Calculations on an O atom (bonded to 3 In and 1 Ga; 3.78 Å from the defect) at interstitial H (charge -1; as a hydroxyl; nearest metals Ga at 2.4 Å, Ga at 2.5 Å, Zn at 2.5 Å, In at 2.7 Å and In at 2.7 Å) in amorphous In-Ga-Zn oxide (In:Ga:Zn = 3:2:1) with HSE06 on r²SCAN geometries (remark: such values missed their lab check; a learned potential made the glass; it may ionize in a larger cell; metals trap two of the electrons, and in HSE06 such forms are almost never as stable as charge +1; the sign means little, as η is near 1) yield a ¹⁷O quadrupolar coupling constant C_Q of 1.54 MHz.

With r²SCAN, we obtain for an O atom (bonded to 1 In and 2 Ga; to 2 In and 1 Ga without the defect; 2.67 Å from the defect) at interstitial H (charge -1; as H on metal; nearest metals Ga at 1.8 Å, In at 2.1 Å, In at 2.4 Å, In at 3.3 Å and Ga at 3.5 Å) in amorphous In-Ga oxide (In:Ga = 1:2) (remark: such values missed their lab check; a learned potential made the glass; usually not the lowest form at this charge; includes a lasting rearrangement of the glass) a ¹⁷O quadrupolar coupling constant C_Q of 5.79 MHz and an asymmetry parameter of the nuclear quadrupole interaction of 0.21.

Calculations on an O atom (bonded to 3 Ga; 3.64 Å from the defect) at an O vacancy holding one H (charge -1; as H on metal; the missing O was bonded to 1 In, 1 Ga and 1 Zn; nearest metals Ga at 1.8 Å, Zn at 2.1 Å, In at 2.6 Å, Zn at 3.0 Å and Ga at 3.2 Å) in amorphous mixed oxide of indium, gallium and zinc in the atomic proportions 1:2:1 with r²SCAN (remark: such values missed their lab check; a learned potential made the glass; it may ionize in a larger cell; metals trap two of the electrons, and in HSE06 such forms are almost never as stable as charge +1) yield a ¹⁷O quadrupolar coupling constant C_Q of 5.37 MHz and an asymmetry parameter of the nuclear quadrupole interaction of 0.55.

With LAK on r²SCAN geometries, we obtain for an O atom (bonded to 1 Ga and 2 Zn; 3.19 Å from the defect) at an O vacancy (charge 0; the missing O was bonded to 2 In and 2 Zn; nearest metals In at 1.5 Å, Zn at 1.8 Å, Zn at 2.2 Å, Ga at 3.0 Å and In at 3.1 Å) in amorphous mixed oxide of indium, gallium and zinc in the atomic proportions 1:1:4 (remark: such values missed their lab check; a learned potential made the glass) a ¹⁷O quadrupolar coupling constant C_Q of 3.71 MHz.